crystal, space group, system, method, result
Nb2Cu, -, "(101) film, about 8 Å thick", DFT-HSE06, workfunction 4.05 eV
NbRhAu, I4mm, -, DFT-r2SCAN, cell length a 3.373 Å; unit cell dimension c 8.644 Å